At the HSE06 with spin–orbit coupling level, negative charge carriers (e⁻) in laurionite-type barium hydroxide chloride shows a highest power factor over relaxation time (with a coefficient of at least 100 microvolt per K, 300 K) of 3.1 ×10¹⁰ W/(m K² s) and a highest power factor over relaxation time (with a coefficient of at least 100 microvolt per K, 600 K) of 11 ×10¹⁰ W/(m K² s).